Within a learned potential, on a structure that the potential relaxed and DFT didn't, hexagonal TiTc5 intermetallic (No. 189) is found to have a volume after relaxation with a machine-learning interatomic potential instead of DFT of 14.49 Å3/atom, a MLFF formation energy E_form of the MLFF-optimised structure without DFT re-optimisation of 0.025 eV atom⁻¹ and a MLIP energy above competing phases (MLIP-relaxed structure, no DFT relaxation) of 211 meV atom⁻¹.

orthorhombic lithium niobium nitride (LiNb2N3) (No. 71) was studied in a learned potential, on a structure that the potential relaxed and DFT didn't, where its volume after relaxation with a machine-learning interatomic potential instead of DFT equals 9.87 Å3/atom, its MLFF formation energy E_form of the MLFF-optimised structure without DFT re-optimisation equals -1.145 eV atom⁻¹ and its MLIP energy above competing phases (MLIP-relaxed structure, no DFT relaxation) equals 12 meV atom⁻¹.

Within a learned potential, on a structure that the potential relaxed and DFT didn't, trigonal Sn4Sb3Te2 (No. 164) is found to have a volume after relaxation with a machine-learning interatomic potential instead of DFT of 29.25 Å3/atom, a MLFF formation energy E_form of the MLFF-optimised structure without DFT re-optimisation of -0.099 eV atom⁻¹ and a MLIP energy above competing phases (MLIP-relaxed structure, no DFT relaxation) of 54 meV atom⁻¹.

YIrH4 (C2/m) was studied in a learned potential, on a structure that the potential relaxed and DFT didn't, where its volume after relaxation with a machine-learning interatomic potential instead of DFT equals 9.15 Å3/atom, its MLFF formation energy E_form of the MLFF-optimised structure without DFT re-optimisation equals -0.429 eV atom⁻¹ and its MLIP energy above competing phases (MLIP-relaxed structure, no DFT relaxation) equals 143 meV atom⁻¹.

tetragonal barium zinc antimonide (BaZnSb8) (No. 129) was studied in a learned potential, on a structure that the potential relaxed and DFT didn't, where its volume after relaxation with a machine-learning interatomic potential instead of DFT equals 28.80 Å3/atom, its MLFF formation energy E_form of the MLFF-optimised structure without DFT re-optimisation equals -0.242 eV atom⁻¹ and its MLIP energy above competing phases (MLIP-relaxed structure, no DFT relaxation) equals 60 meV atom⁻¹.

Within a learned potential, on a structure that the potential relaxed and DFT didn't, monoclinic Zn2Pd3SbO6 (No. 12) is found to have a volume after relaxation with a machine-learning interatomic potential instead of DFT of 12.07 Å3/atom, a MLFF formation energy E_form of the MLFF-optimised structure without DFT re-optimisation of -1.168 eV atom⁻¹ and a MLIP energy above competing phases (MLIP-relaxed structure, no DFT relaxation) of 86 meV atom⁻¹.

monoclinic yttrium titanium oxide (Y2Ti3O9) (No. 9) was studied in a learned potential, on a structure that the potential relaxed and DFT didn't, where its volume after relaxation with a machine-learning interatomic potential instead of DFT equals 11.85 Å3/atom, its MLFF formation energy E_form of the MLFF-optimised structure without DFT re-optimisation equals -3.563 eV atom⁻¹ and its MLIP energy above competing phases (MLIP-relaxed structure, no DFT relaxation) equals 31 meV atom⁻¹.

Within a learned potential, on a structure that the potential relaxed and DFT didn't, tetragonal SrIr2BP (No. 129) is found to have a volume after relaxation with a machine-learning interatomic potential instead of DFT of 16.76 Å3/atom, a MLFF formation energy E_form of the MLFF-optimised structure without DFT re-optimisation of -0.689 eV atom⁻¹ and a MLIP energy above competing phases (MLIP-relaxed structure, no DFT relaxation) of 62 meV atom⁻¹.

Cs2Ta3Te3 (P-6m2) was studied in a learned potential, on a structure that the potential relaxed and DFT didn't, where its volume after relaxation with a machine-learning interatomic potential instead of DFT equals 32.77 Å3/atom, its MLFF formation energy E_form of the MLFF-optimised structure without DFT re-optimisation equals -0.612 eV atom⁻¹ and its MLIP energy above competing phases (MLIP-relaxed structure, no DFT relaxation) equals 92 meV atom⁻¹.

Within a learned potential, on a structure that the potential relaxed and DFT didn't, tetragonal potassium palladium hydride (KPd2H2) (No. 139) is found to have a volume after relaxation with a machine-learning interatomic potential instead of DFT of 15.73 Å3/atom, a MLFF formation energy E_form of the MLFF-optimised structure without DFT re-optimisation of -0.154 eV atom⁻¹ and a MLIP energy above competing phases (MLIP-relaxed structure, no DFT relaxation) of 60 meV atom⁻¹.

Within a learned potential, on a structure that the potential relaxed and DFT didn't, monoclinic K2H4Te2O7 (No. 4) is found to have a volume after relaxation with a machine-learning interatomic potential instead of DFT of 14.76 Å3/atom, a MLFF formation energy E_form of the MLFF-optimised structure without DFT re-optimisation of -1.330 eV atom⁻¹ and a MLIP energy above competing phases (MLIP-relaxed structure, no DFT relaxation) of 47 meV atom⁻¹.

Within a learned potential, on a structure that the potential relaxed and DFT didn't, cubic silver osmium oxide (AgOsO3) (No. 227) is found to have a volume after relaxation with a machine-learning interatomic potential instead of DFT of 12.92 Å3/atom, a MLFF formation energy E_form of the MLFF-optimised structure without DFT re-optimisation of -0.679 eV atom⁻¹ and a MLIP energy above competing phases (MLIP-relaxed structure, no DFT relaxation) of 46 meV atom⁻¹.

monoclinic ruthenium palladium platinum phosphide (RuPd6Pt9P2) (No. 12) was studied in a learned potential, on a structure that the potential relaxed and DFT didn't, where its volume after relaxation with a machine-learning interatomic potential instead of DFT equals 14.49 Å3/atom, its MLFF formation energy E_form of the MLFF-optimised structure without DFT re-optimisation equals -0.186 eV atom⁻¹ and its MLIP energy above competing phases (MLIP-relaxed structure, no DFT relaxation) equals 52 meV atom⁻¹.

Within a learned potential, on a structure that the potential relaxed and DFT didn't, Li4InB2 (P-3m1) is found to have a volume after relaxation with a machine-learning interatomic potential instead of DFT of 15.08 Å3/atom, a MLFF formation energy E_form of the MLFF-optimised structure without DFT re-optimisation of -0.121 eV atom⁻¹ and a MLIP energy above competing phases (MLIP-relaxed structure, no DFT relaxation) of 137 meV atom⁻¹.

Within a learned potential, on a structure that the potential relaxed and DFT didn't, rhombohedral barium palladium hydride (BaPd2H3) (No. 166) is found to have a volume after relaxation with a machine-learning interatomic potential instead of DFT of 15.17 Å3/atom, a MLFF formation energy E_form of the MLFF-optimised structure without DFT re-optimisation of -0.226 eV atom⁻¹ and a MLIP energy above competing phases (MLIP-relaxed structure, no DFT relaxation) of 206 meV atom⁻¹.

orthorhombic lithium yttrium oxide (LiYO4) (No. 70) was studied in a learned potential, on a structure that the potential relaxed and DFT didn't, where its volume after relaxation with a machine-learning interatomic potential instead of DFT equals 11.54 Å3/atom, its MLFF formation energy E_form of the MLFF-optimised structure without DFT re-optimisation equals -2.106 eV atom⁻¹ and its MLIP energy above competing phases (MLIP-relaxed structure, no DFT relaxation) equals 128 meV atom⁻¹.

Within a learned potential, on a structure that the potential relaxed and DFT didn't, orthorhombic strontium nickel cadmium silicide (SrNiCdSi) (No. 63) is found to have a volume after relaxation with a machine-learning interatomic potential instead of DFT of 21.02 Å3/atom, a MLFF formation energy E_form of the MLFF-optimised structure without DFT re-optimisation of -0.402 eV atom⁻¹ and a MLIP energy above competing phases (MLIP-relaxed structure, no DFT relaxation) of 68 meV atom⁻¹.

Within a learned potential, on a structure that the potential relaxed and DFT didn't, rhombohedral RbHf2B3O9 (No. 167) is found to have a volume after relaxation with a machine-learning interatomic potential instead of DFT of 13.31 Å3/atom, a MLFF formation energy E_form of the MLFF-optimised structure without DFT re-optimisation of -3.096 eV atom⁻¹ and a MLIP energy above competing phases (MLIP-relaxed structure, no DFT relaxation) of 92 meV atom⁻¹.

Rb3Pt2Ge2Cl (Cmcm) was studied in a learned potential, on a structure that the potential relaxed and DFT didn't, where its volume after relaxation with a machine-learning interatomic potential instead of DFT equals 31.33 Å3/atom, its MLFF formation energy E_form of the MLFF-optimised structure without DFT re-optimisation equals -0.746 eV atom⁻¹ and its MLIP energy above competing phases (MLIP-relaxed structure, no DFT relaxation) equals 63 meV atom⁻¹.

Within a learned potential, on a structure that the potential relaxed and DFT didn't, monoclinic CsPtPb intermetallic (No. 11) is found to have a volume after relaxation with a machine-learning interatomic potential instead of DFT of 32.85 Å3/atom, a MLFF formation energy E_form of the MLFF-optimised structure without DFT re-optimisation of -0.233 eV atom⁻¹ and a MLIP energy above competing phases (MLIP-relaxed structure, no DFT relaxation) of -5 meV atom⁻¹.

Within a learned potential, on a structure that the potential relaxed and DFT didn't, orthorhombic LiHgZn intermetallic (No. 62) is found to have a volume after relaxation with a machine-learning interatomic potential instead of DFT of 16.48 Å3/atom, a MLFF formation energy E_form of the MLFF-optimised structure without DFT re-optimisation of -0.248 eV atom⁻¹ and a MLIP energy above competing phases (MLIP-relaxed structure, no DFT relaxation) of 30 meV atom⁻¹.

orthorhombic molybdenum technetium boride (MoTcB) (No. 69) was studied in a learned potential, on a structure that the potential relaxed and DFT didn't, where its volume after relaxation with a machine-learning interatomic potential instead of DFT equals 11.60 Å3/atom, its MLFF formation energy E_form of the MLFF-optimised structure without DFT re-optimisation equals -0.298 eV atom⁻¹ and its MLIP energy above competing phases (MLIP-relaxed structure, no DFT relaxation) equals 61 meV atom⁻¹.

Within a learned potential, on a structure that the potential relaxed and DFT didn't, hexagonal scandium beryllium germanide (ScBeGe) (No. 189) is found to have a volume after relaxation with a machine-learning interatomic potential instead of DFT of 15.23 Å3/atom, a MLFF formation energy E_form of the MLFF-optimised structure without DFT re-optimisation of -0.452 eV atom⁻¹ and a MLIP energy above competing phases (MLIP-relaxed structure, no DFT relaxation) of 182 meV atom⁻¹.

tetragonal lithium thallium telluride (Li2Tl3Te6) (No. 139) was studied in a learned potential, on a structure that the potential relaxed and DFT didn't, where its volume after relaxation with a machine-learning interatomic potential instead of DFT equals 30.19 Å3/atom, its MLFF formation energy E_form of the MLFF-optimised structure without DFT re-optimisation equals -0.381 eV atom⁻¹ and its MLIP energy above competing phases (MLIP-relaxed structure, no DFT relaxation) equals 74 meV atom⁻¹.

Within a learned potential, on a structure that the potential relaxed and DFT didn't, orthorhombic potassium magnesium molybdenum nitride (K4MgMoN4) (No. 23) is found to have a volume after relaxation with a machine-learning interatomic potential instead of DFT of 18.37 Å3/atom, a MLFF formation energy E_form of the MLFF-optimised structure without DFT re-optimisation of -0.361 eV atom⁻¹ and a MLIP energy above competing phases (MLIP-relaxed structure, no DFT relaxation) of 40 meV atom⁻¹.

orthorhombic rubidium tungsten oxide (Rb2W4O13) (No. 35) was studied in a learned potential, on a structure that the potential relaxed and DFT didn't, where its volume after relaxation with a machine-learning interatomic potential instead of DFT equals 14.43 Å3/atom, its MLFF formation energy E_form of the MLFF-optimised structure without DFT re-optimisation equals -2.298 eV atom⁻¹ and its MLIP energy above competing phases (MLIP-relaxed structure, no DFT relaxation) equals 7 meV atom⁻¹.

Within a learned potential, on a structure that the potential relaxed and DFT didn't, monoclinic Na3LuH2Si2O8 (No. 15) is found to have a volume after relaxation with a machine-learning interatomic potential instead of DFT of 11.52 Å3/atom, a MLFF formation energy E_form of the MLFF-optimised structure without DFT re-optimisation of -2.654 eV atom⁻¹ and a MLIP energy above competing phases (MLIP-relaxed structure, no DFT relaxation) of 26 meV atom⁻¹.

Within a learned potential, on a structure that the potential relaxed and DFT didn't, tetragonal platinum cadmium indium silicide (Pt4CdInSi) (No. 123) is found to have a volume after relaxation with a machine-learning interatomic potential instead of DFT of 16.01 Å3/atom, a MLFF formation energy E_form of the MLFF-optimised structure without DFT re-optimisation of -0.498 eV atom⁻¹ and a MLIP energy above competing phases (MLIP-relaxed structure, no DFT relaxation) of 49 meV atom⁻¹.

Within a learned potential, on a structure that the potential relaxed and DFT didn't, cubic sodium calcium platinum hydride (NaCaPtH6) (No. 216) is found to have a volume after relaxation with a machine-learning interatomic potential instead of DFT of 10.07 Å3/atom, a MLFF formation energy E_form of the MLFF-optimised structure without DFT re-optimisation of -0.390 eV atom⁻¹ and a MLIP energy above competing phases (MLIP-relaxed structure, no DFT relaxation) of 77 meV atom⁻¹.

Within a learned potential, on a structure that the potential relaxed and DFT didn't, Cs2Cu3S3 (P63/mcm) is found to have a volume after relaxation with a machine-learning interatomic potential instead of DFT of 27.12 Å3/atom, a MLFF formation energy E_form of the MLFF-optimised structure without DFT re-optimisation of -0.687 eV atom⁻¹ and a MLIP energy above competing phases (MLIP-relaxed structure, no DFT relaxation) of 89 meV atom⁻¹.

monoclinic LiAg4SbO4 (No. 13) was studied in a learned potential, on a structure that the potential relaxed and DFT didn't, where its volume after relaxation with a machine-learning interatomic potential instead of DFT equals 12.64 Å3/atom, its MLFF formation energy E_form of the MLFF-optimised structure without DFT re-optimisation equals -0.986 eV atom⁻¹ and its MLIP energy above competing phases (MLIP-relaxed structure, no DFT relaxation) equals 21 meV atom⁻¹.

CaAl4BC2 (R-3m) was studied in a learned potential, on a structure that the potential relaxed and DFT didn't, where its volume after relaxation with a machine-learning interatomic potential instead of DFT equals 12.83 Å3/atom, its MLFF formation energy E_form of the MLFF-optimised structure without DFT re-optimisation equals -0.140 eV atom⁻¹ and its MLIP energy above competing phases (MLIP-relaxed structure, no DFT relaxation) equals 178 meV atom⁻¹.